First-principles data

Formula  Symmetry  Theory  Valence-band separation E_v1 − E_v2 [eV]
RbCaPbF7 (rubidium calcium lead fluoride)  Cmcm, orthorhombic  DFT (r2SCAN)  0.00
C13H20O4  C2, monoclinic  r2SCAN+rVV10  0.06